{"formula": "ordered Nb₀.₈Ta₀.₂N", "sg": "C2/m, #12", "xc": "GGA-PBE", "mean distance from the Ta site to its 6 nearest neighbours [Å]": 2.184}
{"formula": "HfWSe₄ (hafnium tungsten selenide)", "case": "freestanding sheet", "xc": "GGA-PBEsol", "remark": "doubtful", "density of states within about 0.2 eV of the Fermi level [states/eV per atom]": 0.516}